Calculated properties

* ordered In₀.₄Ga₀.₆N (P3m1): r2SCAN meta-GGA density 6.49 g/cm³, energy above competing phases 81 meV/atom, cohesive energy 4.08 eV/atom
* titanium(III) nitride, without spin polarization: r2SCAN meta-GGA density 5.42 g/cm³, cohesive energy 6.68 eV/atom, states at Fermi level 0.407 per eV per atom [measured: TiN (NaCl type, Fm-3m): cohesive energy = 6.6 eV per atom; TiN (fcc, Fm-3m): density = 5.42 g/cm³ (from lattice parameter)]
* MgOs2O6 (P42/mnm): r2SCAN meta-GGA density 8.55 g/cm³, energy above competing phases -74 meV/atom, cohesive energy 5.47 eV/atom
* Os₄CoWSc₂B₂ (P2/m): r2SCAN meta-GGA density 13.92 g/cm³, energy above competing phases 51 meV/atom, cohesive energy 7.00 eV/atom, states at Fermi level 0.41 per eV per atom
* Mg-V-Rh-Al compound Mg₂V₂Rh₅Al (R3̄m): r2SCAN meta-GGA density 8.22 g/cm³, energy above competing phases 43 meV/atom, cohesive energy 4.98 eV/atom, states at Fermi level 0.65 per eV per atom
* Sc-Pt-Zn compound ScPtZn₂ (Pmmn): r2SCAN meta-GGA density 9.88 g/cm³, energy above competing phases 24 meV/atom, cohesive energy 3.92 eV/atom, states at Fermi level 0.39 per eV per atom
* nickel tin telluride (NiSnTe₃) (C2/m): r²SCAN+rVV10 density 6.94 g/cm³, energy above competing phases 21 meV/atom, cohesive energy 3.42 eV/atom, states at Fermi level 0.40 per eV per atom
* NbSeF₂ (P1̄): r²SCAN+rVV10 density 4.74 g/cm³, energy above competing phases 55 meV/atom, cohesive energy 5.19 eV/atom, states at Fermi level 0.13 per eV per atom
* Cu-Au-Ga-Al compound CuAuGa₂Al₂ (P4mm): r2SCAN meta-GGA density 7.38 g/cm³, cohesive energy 3.61 eV/atom, states at Fermi level 0.28 per eV per atom
* GaMn₃SiTe₆ (P31c): r2SCAN meta-GGA density 5.55 g/cm³, energy above competing phases 72 meV/atom, cohesive energy 3.18 eV/atom, states at Fermi level 0.38 per eV per atom
* Ga3AlO6 (P21/c): r2SCAN meta-GGA density 5.42 g/cm³, cohesive energy 5.30 eV/atom
* tantalum iron carbide (TaFe₇C) (Cmmm): r2SCAN meta-GGA density 9.01 g/cm³, energy above competing phases 207 meV/atom, cohesive energy 5.30 eV/atom, states at Fermi level 0.53 per eV per atom